Simulation summary

We ran r²SCAN on Cu4P3Se4 in P-1 and found that its first moment of the normalized copper partial phonon density of states is 118 1/cm, its first moment of the normalized phosphorus partial phonon density of states is 331 1/cm and its first moment of the normalized selenium partial phonon density of states is 148 1/cm.
We ran HSE06 + spin-orbit coupling on electrons in Ag2CdSiSe2S2 in C2 and found that its maximum PF/τ at 300 K is 1.7 ×10¹⁰ W/(m K² s), its maximum PF/τ at 600 K is 4.8 ×10¹⁰ W/(m K² s) and its maximum PF/τ at 900 K is 8.5 ×10¹⁰ W/(m K² s).